Calculated properties

HfO2 in Pca21, Y on Hf's site next to Zr on Hf's site | r²SCAN (remark: the host may rearrange around Y_Hf(+1)) | binding energy (positive if they attract) (Y_Hf(+1) + Zr_Hf(0) → Y_Hf–Zr_Hf(+1)) 0.01 eV